With PBE, we obtain for neutral interstitial indium in InGaO3 [R-3, #148] (40-atom supercell, elemental reference states) a formation energy of 5.6 eV. With SevenNet-0 (machine-learned potential), we obtain for a neutral lead antisite on the selenium site in Pb3S2Se [P-3m1, #164] (36-atom supercell, elemental reference states) a formation energy of 1.8 eV. Calculations on a neutral gold antisite on the thorium site in ThAu2 [P6/mmm, #191] (36-atom supercell, Th-rich conditions) with PBEsol (remark: doubtful) yield a formation energy of 4.0 eV. With PET-OMAD-S (machine-learned potential), we obtain for a neutral Pb vacancy (site 2 of 3) in Pb6SnSe7 [I4/mmm] (28-atom cell, from the pure elements) a formation energy of 2.0 eV. Calculations on a neutral Co-on-Ge antisite in YCo2Ge2 [I4/mmm] (25-atom cell, from the pure elements) with LDA (remark: doubtful: it includes the strain energy of another functional's geometry) yield a formation energy of 1.9 eV. Calculations on neutral interstitial platinum in PtCo2Si6 [Immm, #71] (36-atom supercell, elemental reference states) with r2SCAN (remark: doubtful: it includes the strain energy of another functional's geometry) yield a formation energy of 0.3 eV. With PBE, we obtain for a neutral arsenic-site vacancy in Ga2AlP2As [P3m1, #156] (24-atom supercell, elemental reference states) (remark: doubtful: it includes the strain energy of another functional's geometry) a formation energy of 3.3 eV. With PBEsol, we obtain for a neutral phosphorus-site vacancy in ordered AlP0.5As0.5 [R3m, #160] (28-atom supercell under -1% (0001) biaxial strain ({111} of the parent cubic lattice), pure-element chemical potentials) a formation energy of 4.2 eV.